Relaxed structures from a DFT study of these cases:
- bulk wurtzite Al0.86Sc0.14N; ordered alloy with zigzag chains of the rarer cation, stress-free
- bulk rock-salt TaN; stress-free
- a shorted capacitor of wurtzite Al0.86Sc0.14N (0001) between Ta-ended TaN(111) electrodes; 8 cation planes thick, ordered alloy with zigzag chains of the rarer cation, rock-salt TaN strained to fit the film, abrupt single-domain model

They can include metastable forms, forms that only their symmetry keeps from distorting, and reference structures, such as a clean host or a free molecule. Many lattices were held, and may come from another functional. Learned potentials proposed many of the starting structures, and made any amorphous part.

A periodic stack of film and electrode (48 Al, 77 N, 8 Sc and 28 Ta atoms), relaxed in r2SCAN+rVV10 with its third lattice vector free:
161
Lattice="8.3742 0 0 -4.2013 7.2682 0 -2.5565 -1.4224 30.0975" pbc="T T T"
Al 4.803 4.103 0.001
N 2.465 2.307 1.81
N -1.082 6.153 1.849
N 5.351 1.032 1.877
N -0.637 3.094 1.853
N 4.83 4.176 1.883
N 1.754 5.192 1.877
N -0.097 -0.051 1.98
Sc 1.865 0.414 2.407
Al 7.127 1.391 2.431
Al 4.225 2.474 2.443
Al 1.153 3.496 2.43
Al -1.768 4.5 2.445
Al 3.543 5.465 2.444
Al 0.637 6.573 2.472
N -1.32 1.501 4.322
N 4.192 2.433 4.336
N 1.141 3.44 4.333
N -1.793 4.536 4.344
N 3.522 5.357 4.329
N 0.641 6.568 4.361
N 1.941 0.389 4.536
Sc -0.062 -0.021 4.889
Al 5.333 1.056 4.925
Al 2.428 2.172 4.946
Al -0.637 3.14 4.922
Al 4.807 4.124 4.919
Al 1.761 5.138 4.93
Al -1.122 6.201 4.951
N 5.329 1.054 6.827
N 2.454 2.277 6.822
N -0.601 3.09 6.823
N 4.837 4.171 6.822
N 1.785 5.181 6.823
N -1.063 6.103 6.826
N -0.138 -0.031 7.022
Sc 1.875 0.371 7.347
Al -1.282 1.427 7.422
Al 4.215 2.481 7.424
Al 1.167 3.498 7.418
Al -1.761 4.474 7.418
Al 3.552 5.447 7.419
Al 0.654 6.565 7.415
N -1.338 1.525 9.297
N 4.194 2.438 9.318
N 1.144 3.447 9.32
N -1.794 4.532 9.318
N 3.528 5.341 9.296
N 0.655 6.569 9.319
N 1.953 0.383 9.474
Sc -0.06 -0.013 9.791
Al 5.332 1.058 9.906
Al 2.427 2.159 9.911
Al -0.635 3.144 9.905
Al 4.809 4.125 9.906
Al 1.771 5.142 9.908
Al -1.116 6.203 9.908
N 5.337 1.055 11.812
N 2.448 2.254 11.798
N -0.599 3.085 11.803
N -3.544 4.175 11.81
N 1.791 5.184 11.802
N -1.068 6.108 11.791
N -0.145 -0.03 11.898
Sc 1.833 0.352 12.325
Al -1.257 1.403 12.392
Al 4.211 2.475 12.394
Al 1.173 3.497 12.381
Al -1.758 4.472 12.385
Al 3.56 5.484 12.388
Al 0.649 6.566 12.384
N -1.283 1.482 14.283
N 4.196 2.437 14.298
N 1.155 3.456 14.277
N -1.785 4.519 14.282
N 3.55 5.409 14.278
N 0.651 6.575 14.286
N 1.891 0.355 14.463
Al 5.359 1.053 14.862
Al 2.404 2.14 14.862
Al -0.619 3.142 14.875
Al -3.561 4.149 14.859
Al 1.781 5.147 14.87
Al -1.119 6.198 14.877
Sc -0.066 -0.013 14.994
N 2.433 2.223 16.72
N -1.031 6.105 16.738
N 5.39 1.067 16.773
N -0.579 3.09 16.776
N -3.539 4.197 16.763
N 1.83 5.181 16.761
Al 4.205 2.478 17.211
N -0.124 -0.023 17.303
Al 4.886 -0.7 17.408
Sc 1.944 0.321 17.439
Al 1.208 3.489 17.404
Al -1.735 4.482 17.428
Al -1.254 1.488 17.518
Al -4.827 5.431 17.503
N 4.017 2.389 19.086
Ta -0.167 -0.051 19.773
Ta 2.85 1.075 20.139
Ta -2.619 2.014 20.06
Ta 0.392 3.05 20.143
Ta 3.444 4.068 20.078
Ta -2.02 5.183 20.176
Ta 1.058 6.19 20.202
N 3.456 -0.717 21.196
N -1.848 0.35 21.203
N 1.018 1.245 21.206
N -1.474 3.39 21.197
N 1.675 4.417 21.203
N -3.82 5.614 21.243
Ta 4.579 0.763 22.396
Ta -0.697 1.731 22.36
Ta 2.316 2.715 22.448
Ta -3.296 3.695 22.356
Ta -0.18 4.728 22.371
Ta -5.589 5.844 22.422
Ta 1.739 -0.379 22.472
N -0.065 0.01 23.625
N -2.007 5.106 23.621
N 0.952 6.107 23.642
N -2.574 2.128 23.656
N 0.487 3.086 23.702
N -5.004 4.071 23.733
N 2.759 1.074 23.759
Ta -1.953 0.316 24.778
Ta 3.429 -0.657 24.896
Ta -3.863 5.524 24.935
Ta -1.332 3.386 24.961
Ta 0.664 1.41 25.191
Ta 4.161 2.067 25.181
Ta 1.828 4.768 25.217
N 2.223 2.762 26.021
N 1.537 -0.479 26.099
N -3.069 3.779 26.091
N -0.206 4.934 26.102
Ta 4.855 -0.425 27.245
Ta -0.513 -0.649 27.35
Ta -1.843 1.998 27.293
N 0.172 1.407 27.402
N -3.985 1.621 27.361
Ta 2.26 0.99 27.451
Ta 0.691 3.535 27.469
Ta -4.667 3.636 27.459
Ta -1.959 5.155 27.475
N 2.092 5.2 27.505
N -0.501 -0.9 29.541
N 4.62 -0.075 29.497
N 1.81 0.97 29.52
N -1.535 2.019 29.488
N -4.422 3.244 29.532
N 0.846 3.759 29.512
N -1.909 5.136 29.485
Sc 1.707 5.702 29.875
Al -0.09 0.833 30.016
Al -3.26 1.676 30.047
Al 2.891 -0.429 30.084
Al -0.894 3.664 30.093
Al -3.683 4.885 30.067
